Simulation summary

When NaH (Fm-3m) is measured, the cohesive energy is 91.8 kcal/mol (298 K). When NaH (rock-salt, Fm-3m) is measured, the density is 1.36 g/cm³. According to DFT-r2SCAN, B2 NaH has an energy above the hull (EAH) of 156 meV atom⁻¹, a cohesion energy of 1.84 eV atom⁻¹ and a theoretical density of 1.58 g/cm3.

According to r2SCAN+U+rVV10, CsCuCo2Cl6 (cesium copper cobalt chloride) [C2/c] has an energy above the hull (EAH) of 56 meV atom⁻¹ and a theoretical density of 3.51 g/cm3.